Formula & Symmetry & System & Theory & Remark & Result \\
\hline
Na2AgScCl6 & R-3 & - & MACE-MPA-0 (machine-learned potential) & - & mean atomic volume 26 Å3/atom \\
HfTi3CN3 & Pm-3m & on the lattice of HfZr3CN3 & PBEsol+DMFT & - & largest screened d-shell local moment in the paramagnetic phase 0.140 Bohr magnetons; maximum instantaneous local moment of a d shell 1.458 Bohr magnetons; quasiparticle mass enhancement 1.218 \\
hexagonal AgAuRb2Se2 & P-6m2 & - & PET-MAD-S 1.6+D3(BJ) (machine-learned potential) & - & frequency of the lowest Γ-point optical mode (negative values denote imaginary frequencies) 39.75 cm-1 \\
triclinic CdHgO3Zn & P1 & - & GGA-PBEsol & - & mean atomic volume 15 Å3/atom \\
orthorhombic Al3C2GaO2 & Fmm2 & +0.8% uniaxial strain along [010] & GGA-PBEsol & without LO-TO splitting & ω_max(Γ) 802 cm-1 \\
tetragonal Ba2HfS2Se2 & I4/mmm & -1.2% biaxial strain in the (001) plane & SG4 & - & strain energy Es 4.038 meV per atom; avg. in-plane stress (+ = tension) -1.950 GPa \\
triclinic HfO6Pb2Zr & P1 & at 1.5 GPa & PET-OMat-S (machine-learned potential) & - & frequency of the lowest Γ-point optical mode (negative values denote imaginary frequencies) 31.62 cm-1 \\
monoclinic PdS4Sn & C2/m & - & DFT-LDA & - & heat of formation -0.6 eV per atom \\